LaScTaNbO8 (space group I-4) by MACE-MPA-0 (machine-learned potential) (remark: doubtful: the cell and its end members may not have kept one structure) -> energy relative to the composition-weighted average of LaScTa$_{2}$O$_{8}$ and LaScNb$_{2}$O$_{8}$ in their I-4 forms 0.660 meV/atom